Computed values

Hf3N [R-3c], Ti substituting for Hf, 1 in 24 / OFR2 (remark: doubtful: it includes the strain energy of another functional's geometry) / energy of substitution: 0.16 eV
monoclinic Ga$_{6}$AlP$_{2}$As$_{5}$ [Cm, monoclinic], zinc replacing gallium ($\mathrm{Zn_{Ga}}$) (site 6 of 6), 1 in every 12 substituted / GGA-PBEsol / energy of substitution: 0.80 eV
Ca2IrNi4Sb3 [C222], Ge substituting for Sb (4-fold site), 1 in 9 / PET-OMat-S (machine-learned potential) / energy of substitution: -0.06 eV
orthorhombic SrCa$_{2}$ZnN (strontium calcium zinc nitride) [Pmmm, orthorhombic], potassium replacing strontium ($\mathrm{K_{Sr}}$), 1 in every 6 substituted / r²SCAN / energy of substitution: 1.49 eV
Cs2Ni3S4 [P63/mmc], Bi substituting for Ni, 1 in 12 / BLYP (remark: doubtful: it includes the strain energy of another functional's geometry) / energy of substitution: 2.09 eV
MgBi2O6 [P42/mnm], Ga substituting for Mg, 1 in 4 / HSE06 (remark: doubtful: it includes the strain energy of another functional's geometry) / energy of substitution: 1.21 eV
orthorhombic Ru-Co-Ni-Al compound RuCo$_{2}$Ni$_{3}$Al$_{6}$ [Pmm2, orthorhombic], copper replacing nickel ($\mathrm{Cu_{Ni}}$) (next to 8 Al, 5 Ni and 1 Ru), 1 in every 6 substituted / GGA-PBEsol / energy of substitution: 0.85 eV
trigonal Ti$_{2}$Pt$_{2}$SSe$_{7}$ [P3m1, trigonal], tellurium replacing selenium ($\mathrm{Te_{Se}}$) (site 6 of 7), 1 in every 21 substituted / HSE06+D3(BJ) / energy of substitution: 0.67 eV
monoclinic LiNbO$_{3}$ (lithium niobium oxide) [Pm, monoclinic], phosphorus replacing oxygen ($\mathrm{P_{O}}$) (2-fold site), 1 in every 18 substituted / SevenNet-0 (machine-learned potential) / energy of substitution: 4.89 eV
stannite-type Cu$_{2}$HgSnSe$_{4}$, indium replacing tin ($\mathrm{In_{Sn}}$), 1 in every 5 substituted / HSE06 (remark: doubtful: it includes the strain energy of another functional's geometry) / energy of substitution: -0.06 eV
SnGe3Si2N8 [R-3m], Sb substituting for Si, 1 in 4 / r²SCAN / energy of substitution: 4.74 eV
hexagonal Zr$_{4}$GaC$_{2}$P [P$\bar{6}$m2, hexagonal], zinc replacing gallium ($\mathrm{Zn_{Ga}}$), 1 in every 4 substituted / GGA-PBEsol / energy of substitution: 1.12 eV
hexagonal NbW$_{2}$C$_{3}$ (niobium tungsten carbide) [P$\bar{6}$m2, hexagonal], boron replacing carbon ($\mathrm{B_{C}}$) (next to 6 W), 1 in every 12 substituted / r2SCAN+D3(BJ) / energy of substitution: 0.95 eV
cubic Ag-Cu-Sn compound AgCu$_{4}$Sn [F$\bar{4}$3m, cubic], lead replacing tin ($\mathrm{Pb_{Sn}}$), 1 in every 4 substituted / WC (remark: doubtful: it includes the strain energy of another functional's geometry) / energy of substitution: 0.77 eV
Sr2Pd4Sn3As [P-4m2], Au substituting for Pd (site 3 of 3), 1 in 16 / GGA-PBEsol / energy of substitution: 0.42 eV
half-Heusler ScRhTe, nickel replacing rhodium ($\mathrm{Ni_{Rh}}$), 1 in every 8 substituted / r2SCAN+rVV10 / energy of substitution: 1.64 eV